Calculations on Pt2GeSi (Pmn21) (+1% biaxial strain in the (010) plane) with vdW-DF yield a density of states within about 0.2 eV of the Fermi level of 0.238 states/eV per atom. With DFT (LDA), we obtain for PtSnTe4 (P2/m) a density of states within about 0.2 eV of the Fermi level of 0.393 states/eV per atom. With DFT-PBE, we obtain for Ga2TeSe (R-3m) (-2% biaxial strain in the (11-20) plane) (remark: doubtful: the k-mesh, or the interpolation on it, may be too coarse) a density of states within about 0.2 eV of the Fermi level of 0.383 states/eV per atom. Calculations on As2CaNi2 (I4/mmm) with DFT-PBE yield a density of states within about 0.2 eV of the Fermi level of 0.518 states/eV per atom.